Simulation summary

1. trigonal Sr₃MgV₂O₉ in No. 164: r²SCAN (remark: has imaginary modes) most imaginary phonon frequency -264 cm-1, highest phonon frequency 847 cm-1
2. NiTe6O13 in R-3, at 600 K: r2SCAN+U lattice thermal conductivity (a) 1.3 W/(m K), lattice thermal conductivity (b) 1.3 W/(m K), lattice thermal conductivity (c) 1.1 W/(m K)
3. monoclinic BaSnO₂ in No. 14, CB electrons: r2SCAN+SOC highest power factor over relaxation time (with a coefficient of at least 100 microvolt per K, 300 K) 4.9 ×10¹⁰ W/(m K² s)
4. orthorhombic SmGaSb₂ in No. 20: r²SCAN phonon-limited resistivity at 300 K 41.0 μΩ cm